SnGeTe2 (space group P4/mmm); PET-OMAD-S (machine-learned potential); elastic stiffness coefficient c44: 12.22 GPa; Poisson's ratio (Hill): 0.274; v_L (polycrystal): 3.541 km s⁻¹; aggregate shear-wave velocity V_S: 1.976 km s⁻¹; Debye temperature from elastic constants: 214.8 K
trigonal V₅NbC₃N₃ (space group P3m1, trigonal); GFN1-xTB (tight binding); elastic stiffness coefficient c44: 106.0 GPa
In2GaAlS6 (space group R3); SevenNet-0 (machine-learned potential); elastic stiffness coefficient c44: 9.53 GPa; Poisson's ratio (Hill): 0.397; v_L (polycrystal): 4.632 km s⁻¹; aggregate shear-wave velocity V_S: 1.913 km s⁻¹; Debye temperature from elastic constants: 235.9 K
trigonal Zn₅HgS₃Te₃ (space group P3m1, trigonal); PET-MAD-S 1.6 (machine-learned potential); elastic stiffness coefficient c44: 20.68 GPa; Poisson's ratio (Hill): 0.307; v_L (polycrystal): 3.981 km s⁻¹; aggregate shear-wave velocity V_S: 2.101 km s⁻¹; Debye temperature from elastic constants: 238.9 K